DFT results

Task: estimate the HSE result for a (001)-oriented film of BaY3Ru (roughly 13 angstroms thick, using the ordered phase's crystallographic axes, outermost barium atoms replaced by lanthanum).
Answer: net moment 0.3 μB/atom

Q: What does GGA-PBEsol give for a (111)-oriented film of YbIn3 (≈8 Å thick, In → Ga substitution at the outermost In sites)?
A: The mean distance to the nearest neighbour is 2.974 Å.